First-principles data

compound  symmetry  case  method  magnetic moment per atom [μB/atom]
IrMn3Ag2  Pm  -  optB88-vdW  0.56
F6MgV  #12  biaxially strained by -1% in the (100) plane  HISS  0.12
Ba3Cr2O8  #166  biaxially strained by +1.5% in the (10-10) plane  DFT-r2SCAN  0.15
Cd2FeHgTe4  #25  -  AM05  0.00